Calculated properties

Formula	Functional	Remark	Hole barrier [eV]
Re₃Pb in contact with a-ZrO₂	r²SCAN with HSE06 band edges	a learned potential made the glass; doubtful	3.46
4H-SiC covered by a-Hf₀.₈Zr₀.₂O₁.₂₂N₀.₅₂	r²SCAN with hybrid band edges	a learned potential made the glass	1.17
Pd₃Lu in contact with a-SiO₂	r²SCAN with HSE06 band edges	a learned potential made the glass; doubtful	5.09
4H-SiC covered by a-Si₀.₉Ca₀.₁O₁.₉	r²SCAN with hybrid band edges	a learned potential made the glass	2.68
MnTl in contact with a-Al₂O₃	r²SCAN with HSE06 band edges	a learned potential made the glass; doubtful	4.47
CdY in contact with a-HfO₂	r²SCAN with HSE06 band edges	a learned potential made the glass; doubtful	4.52
Fm-3m Au(111) on I4/mmm Bi2O2Te(103)	r²SCAN+rVV10 with HSE06 band edges	this method failed a lab check: a barrier's change between two metals on one substrate	0.476
Hf₃Ru in contact with a-HfO₂	r²SCAN with HSE06 band edges	a learned potential made the glass; doubtful	4.49
Ti3Cu on amorphous HfO2	r²SCAN with HSE06 band edges	a learned potential made the glass; doubtful	4.33
4H-SiC covered by a-Hf₂Tm₂O₇	r²SCAN with hybrid band edges	a learned potential made the glass; 4f levels left out	2.42
Ir₃V in contact with a-ZrO₂	r²SCAN with HSE06 band edges	a learned potential made the glass; doubtful	3.36
AlRe in contact with a-HfO₂	r²SCAN with HSE06 band edges	a learned potential made the glass; doubtful	4.46
4H-SiC covered by a-BYO₃	r²SCAN with hybrid band edges	a learned potential made the glass	2.61
PbTa in contact with a-Al₂O₃	r²SCAN with HSE06 band edges	a learned potential made the glass; doubtful	4.04
GaN covered by a-La₂Si₂O₇	r²SCAN with hybrid band edges	a learned potential made the glass	0.967
In₃Ti in contact with a-SiO₂	r²SCAN with HSE06 band edges	a learned potential made the glass; doubtful	5.10
hexagonal Cd(10-10)/orthorhombic PdSe₂(001) contact	r²SCAN+rVV10 with HSE06 band edges	this method failed a lab check: a barrier's change between two metals on one substrate	0.464
Cu(110) contact to single-layer Bi₂Te₃	r²SCAN+rVV10 with HSE06 band edges	this method failed a lab check: a barrier's change between two contacts, against spectra	1.42
Ru₃Ga in contact with a-SiO₂	r²SCAN with HSE06 band edges	a learned potential made the glass; doubtful	4.65
V3Hf on amorphous HfO2	r²SCAN with HSE06 band edges	a learned potential made the glass; doubtful	4.34
PtZr on amorphous HfO2	r²SCAN with HSE06 band edges	a learned potential made the glass; doubtful	4.21
Tl₃Hf in contact with a-ZrO₂	r²SCAN with HSE06 band edges	a learned potential made the glass; doubtful	4.25
Lu3Au on amorphous HfO2	r²SCAN with HSE06 band edges	a learned potential made the glass; doubtful	4.55
Be in contact with a-HfSiO₄	r²SCAN with HSE06 band edges	a learned potential made the glass; doubtful	4.86